Within r2SCAN, CaLaAsSe (R3m) is found to have an electron effective mass of 0.36 m_0. Within HSE06, a neutral missing In atom in tetragonal AgIn2Ga9 (No. 123) (calculated in a cell of 24 atoms) is found to have an average DOS within approximately ±0.4 eV of the Fermi level of 0.355 states/eV per atom. trigonal Nb3MoAl2C2 (No. 156) was studied in r2SCAN, where its average DOS within approximately ±0.4 eV of the Fermi level equals 0.369 states/eV per atom. Within HSE06, tetragonal Rb2HgGeSe4 (No. 82) is found to have a computed energy gap of 1.95 eV. Within PBEsol, hexagonal La6CoSn2 (No. 189) is found to have a computed energy gap of 0.00 eV. rhombohedral ScZr3Ru4 (No. 166) was studied in GAM, where its average DOS within approximately ±0.4 eV of the Fermi level equals 0.344 states/eV per atom. Within PBEsol, a neutral missing C atom (site 3 of 3) in monoclinic Zr8C3N5 (No. 8) (calculated in a cell of 48 atoms) is found to have an average DOS within approximately ±0.4 eV of the Fermi level of 0.270 states/eV per atom. a (100)-oriented tetragonal BaCaSb surface (No. 129) (12.3 Å thin film) was studied in optB86b-vdW, where its average DOS within approximately ±0.2 eV of the Fermi level equals 1.150 states/eV per atom. A K-on-Sr substitution (3-fold site) in hexagonal Sr7H12Cl2 (No. 174) (1 out of 14) was studied in LDA (remark: doubtful: it includes the strain energy of another functional's geometry), where its substitutional energy equals 3.52 eV. tetragonal ordered Cd0.2Zn0.8S0.8Se0.2 (No. 119) was studied in r2SCAN+D4, where its ΔEf equals -0.95 eV per atom. P substituting for Bi in LaGaSbBi (P21) (1 in 8) was studied in PBEsol, where its substitutional energy equals 0.01 eV. a (110)-oriented tetragonal Ca2PtAu surface (No. 123) (12.4 Å thin film) was studied in HSE06 (remark: doubtful: it includes the strain energy of another functional's geometry), where its E_surf equals 0.70 J m⁻². Within PBEsol, orthorhombic Pd5AgAu2 (No. 65) is found to have an average DOS within approximately ±0.4 eV of the Fermi level of 1.165 states/eV per atom, a shear modulus (VRH average) of 52.17 GPa, a Young's modulus (Voigt–Reuss–Hill average) of 143.1 GPa, a highest zone-center phonon frequency of the computed cell of 205.3 1/cm, a formation energy referenced to the Cmmm phases of Pd5Ag3 and Pd5Au3 of -9.683 meV per atom and a VRH Poisson's ratio of 0.371. Within PBEsol, NbWMn4 (F-43m) is found to have an average DOS within approximately ±0.4 eV of the Fermi level of 1.399 states/eV per atom, a spin polarization near EF of 0.15 % and a highest spin moment of any atom of 0.091 μ_B. Within PBEsol, Co5Al5Ga (Imm2) is found to have a computed energy gap of 0.00 eV. The (110) surface of LaCu2SnSb (P4/nmm) (8.8 Å film) was studied in r2SCAN+SOC, where its average DOS within approximately ±0.2 eV of the Fermi level equals 0.347 states/eV per atom. Within BEEF-vdW, the (001) surface of EuH2 (Pnma) (10.4 Å film) (remark: doubtful: it includes the strain energy of another functional's geometry) is found to have an E_surf of 0.75 J m⁻². Within r2SCAN+SOC, a Sc-on-Hf substitution in monoclinic HfTi5C3 (No. 12) (1 out of 4) (remark: doubtful: it includes the strain energy of another functional's geometry) is found to have a substitutional energy of 0.46 eV. Within PBEsol, triclinic ordered Sn0.25Ge0.5Si0.25Se1.75S0.25 (No. 1) is found to have a bulk modulus B0 of 18 GPa. Within LDA+U, a Zn-on-Ta substitution in ferroelectric lithium metatantalate (No. 161) (1 out of 8) is found to have a computed largest energy gap near the Fermi level of 2.937 eV and a computed E_gap (HOMO-LUMO) of 0.000 eV. When undoped LiTaO3 (R3c) is measured, the band gap is 4.7 eV. Within r2SCAN+D4, a Cl-on-Se substitution in triclinic La6As3TeSe2 (No. 2) (1 out of 6) is found to have an average DOS within approximately ±0.4 eV of the Fermi level of 0.436 states/eV per atom. Within PET-OMat-S (machine-learned potential), monoclinic nickel(II) tungstate (No. 14) is found to have a lowest Γ-point phonon frequency excluding acoustic modes (imaginary reported as negative) of 71.48 1/cm. Within PET-OMat-S (machine-learned potential), HfWO4 (I41md) is found to have a mean atomic volume of 12.6 Å³ per atom. Within r2SCAN+D3(BJ), an ultrathin sheet of tetragonal OsO2Cl2 (No. 139) (thickness of 3 layers) (remark: doubtful) is found to have a magnetization M of 0.23 Bohr magnetons per atom.